Q: What does r2SCAN give for Nb5B6 (No. 65) (at T = 300 K)?
A: The cutoff frequency for 50% of the phonon heat transport is 163 cm^-1 and the cutoff frequency for 90% of the phonon heat transport is 211 cm^-1.

Task: estimate the r2SCAN result for CaGaIrO6 (No. 163) (at T = 600 K).
Answer: cutoff frequency for 50% of the phonon heat transport 57 cm^-1 and cutoff frequency for 90% of the phonon heat transport 154 cm^-1

Task: estimate the r2SCAN result for Sr4RhTaO8 (No. 65) (at T = 300 K).
Answer: cutoff frequency for 50% of the phonon heat transport 71 cm^-1 and cutoff frequency for 90% of the phonon heat transport 417 cm^-1

Q: What does r2SCAN give for Na2SnTeO6 (No. 14) (at T = 300 K)?
A: The cutoff frequency for 50% of the phonon heat transport is 79 cm^-1 and the cutoff frequency for 90% of the phonon heat transport is 223 cm^-1.